With RPBE//rev-vdW-DF2, we obtain for SiH₄* + Cl* → SiH₃* + HCl* on Ir(111) (7.8 Cl/nm² precoverage) (1.03 nm² surface supercell) (remark: a bond is so stretched that an adsorbate may be little more than its pieces; the layer rearranges into a higher form than its reference, and a lower one may exist; an adsorbed state may be short-lived; the search may have missed a lower arrangement of the layer; only an estimate, as no saddle converged) an activation energy of the reverse reaction from the separately adsorbed products of 1.29 eV.
With DFT-HSE06, we obtain for a regular Si-Si bond site near the interface in model 3 of the SiO₂/Si(001) stack (1.6 Å into the Si from interface 1, total charge 0, reaction: Si-Si + H2S → Si-SH + H-Si) (remark: one path at one site in one model; an end point may not be fully relaxed; more than one step, with one saddle converged; not checked against measurements) a ΔE‡ (forward) of 2.13 eV.